crystal	space group	case	method	remark	result
InGaZnO₄ (IGZO)	#160	Lu(In) center, 1 in 4	DFT-PBEsol	-	length of lattice vector a 3.332 Å; cell length c 25.64 Å; average bond length at the dopant site (6 nearest neighbors) 2.230 Å; volumetric strain based on volume per atom 0.630 %
Li₂NiO₂	#164	-	DFT-HSE06	doubtful: two programs disagree under PBEsol	calculated bandgap 4.93 eV
Sr₄Al₃Ga₃	#38	-	PET-OMAD-S (machine-learned potential)	-	bulk elastic modulus 34 GPa
Nb₅V(100)	#12	19.4 Å film	DFT-HSE06	doubtful: it includes the strain energy of another functional's geometry	surface energy per unit area 2.19 J/m²
CaIr₂GaSi	-	(100) slab, about 8 Å thick (on the ordered crystal's own axes), with Sr for the outermost Ca	DFT-HSE06	-	work function φ 3.81 eV
PbCdSn₂Te₄	#74	-	TM	-	calculated bandgap 0.00 eV
VCoSi(001)	#62	6.8 Å film	DFT-r2SCAN	-	work function φ 4.43 eV
KIO₂F₂ (potassium difluoroiodate)	#29	(100) surface, 4.1 Å film	DFT-HSE06	-	ionization potential 7.95 eV
Fe4PtPd2Ni3	P4mm	(110) surface, 3.7 Å film	DFT-HSE06	-	density of states N(E) averaged over approximately EF ± 0.2 eV 0.253 states/eV per atom; spin polarization near the Fermi level -23.32 %; largest atomic spin magnetic moment 3.473 Bohr magnetons
Rb₂Zn₃S₄	#72	Va(Zn)⁰ center (site 1 of 2), 36-atom cell	HISS	-	calculated maximum gap around the Fermi energy 3.085 eV; calculated ε(lowest unoccupied) − ε(highest occupied) 0.649 eV; net spin magnetisation per cell 2 Bohr magnetons; largest atomic spin magnetic moment 0.379 Bohr magnetons
Al₄ZrTiO₁₀	#38	-	DSH	-	calculated maximum gap around the Fermi energy 6.876 eV; calculated ε(lowest unoccupied) − ε(highest occupied) 6.876 eV
Ga₂Al₂P₃Sb	#156	-	DFT-PBEsol	-	elastic modulus C33 154.8 GPa; elastic modulus C44 32.08 GPa; VRH Poisson's ratio 0.284; empirically predicted hardness HV 5.624 GPa
BaCaCdAsBi	#36	-	r2SCAN0	-	calculated bandgap 1.66 eV
W₇Mo₅	#65	-	DFT-r2SCAN	-	length of lattice vector a 6.328 Å; unit cell dimension b 18.93 Å; cell length c 3.164 Å
MgZnCd₃STe₄	#9	-	PET-MAD-S 1.6 (machine-learned potential)	-	aggregate shear-wave velocity VS 1.734 km/s; Debye characteristic temperature from elastic data 184.1 K
PtGaSi	P4/nmm	neutral Ga-on-Si antisite, 24-atom cell, from the pure elements	DFT-r2SCAN	-	formation energy E_f -0.15 eV
AgCu4Zn5	P4/mmm	(110) surface, 4.0 Å film	DFT-HSE06	doubtful: it includes the strain energy of another functional's geometry	surface energy per unit area 1.10 J/m²
W₃Ag(010)	#71	4.4 Å film	optB88-vdW	doubtful	density of states N(E) averaged over approximately EF ± 0.2 eV 0.885 states/eV per atom
RuCo₆	#148	-	r2SCAN+rVV10	-	density of states N(E) averaged over approximately EF ± 0.2 eV 0.652 states/eV per atom; spin polarization near the Fermi level -55.78 %; largest atomic spin magnetic moment 1.975 Bohr magnetons
SbSeO	#5	two-dimensional (2D) nanosheet, 4 layers	rVV10	-	mean nearest-neighbour distance 2.164 Å; thickness excluding van der Waals radii 14.73 Å; mean spacing of neighbouring layers 4.279 Å
K₂CaSn₂S₄(100)	#12	19.5 Å film	DFT-PBEsol	-	EA 2.98 eV
MgY₂Ag₅	#139	Gd(Y) center, 1 in 8	MACE-MPA-0 (machine-learned potential)	-	energy of substitution 0.09 eV
LiFeTi₂O₆	#146	Zn(Li) center, 1 in 4	DFT-r2SCAN	not the ground state	length of lattice vector a 5.039 Å; cell length c 13.79 Å; average bond length at the dopant site (6 nearest neighbors) 2.122 Å; volumetric strain based on volume per atom 0.673 %
Cu₃VSTe₃	#160	-	PET-OMAD-S+D3(BJ) (machine-learned potential)	-	bulk elastic modulus 43 GPa